Crystal & Symmetry & Case & Functional & Remark & Average electron effective mass [mₑ] \\
\hline
Bi1 In1 Sn1 Te4 & - & nanosheet, under an in-plane biaxial strain of +0.75% & DFT-LDA & - & 0.24 \\
YGaInN3 & P3m1 & - & PBE+rVV10L & - & 0.14 \\
GaAl3P3As & R3m & - & GGA-PBEsol & - & 0.33 \\
monoclinic Cr3 K1 O8 & C2/m & -1% [001] uniaxial strain & GGA-PBEsol & doubtful: the gap is so narrow that the bands may be inverted & 1.04 \\
In2Al2PAs3 & R3m & - & DFT-LDA & - & 0.06 \\
tetragonal YOCl & - & (001)-plane biaxial strain: +3% & mBJ & - & 0.93 \\
ScInAl2N4 & P2/m & - & GGA-PBEsol & doubtful & 0.55 \\
trigonal C6 Si5 Sn1 & P3m1 & (10$\bar{1}$0)-plane biaxial strain: -2.4% & GFN1-xTB (tight binding) & - & 0.78 \\